DFT results

Calculations on the (11-20) surface of CaTiO2Te [P3m1] (5.5 Å film) with r2SCAN meta-GGA yield an EA of 3.50 eV.

Calculations on the (11$\bar{2}$0) surface of AsGaInN [P3m1] (5.6 Å thin film) with optB86b-vdW yield an EA of 4.81 eV.